DFT results

r2SCAN run on Mg2Ni2Ga in Immm finished: hyperbolic window width = 0.00 eV, average interband contribution to Im(ε) in the 800–2500 nm range = 17
r2SCAN+rVV10 run on InZr2S4 in P2/m finished: Fermi-level density of states = 0.35 per eV per atom
r2SCAN run on Al10Si2O19 in Cmc21 finished: K0 = 167 GPa [expt.: Al5SiO9.5 (alloy, mullite, Pbam): bulk modulus = 171 GPa (single crystal, 298 K, derived from single-crystal elastic constants, Brillouin spectroscopy)]
HSE06 run on Ba3Fe2SnO9 in P-3m1 finished: maximum absolute site-projected moment within Fe spheres = 3.64 Bohr magnetons